| compound | case | method | remark | ⁹Be hyperfine eigenvalue with the smallest magnitude [MHz] | principal ⁹Be hyperfine coupling of middle magnitude [MHz] | largest-magnitude principal ⁹Be hyperfine value [MHz] |
|---|---|---|---|---|---|---|
| monoclinic ZrO2 | Be atom occupying a Zr lattice site, charge -1, spin 1/2, about C1 symmetry, nucleus: Be with 3 O at 1.53 to 1.57 Å and 1 Zr at 2.61 Å, part of the defect, 3.27 Å from the atom with the most spin | HSE06 hybrid DFT | this charge is never the stable one | 0.34 | 0.39 | -0.39 |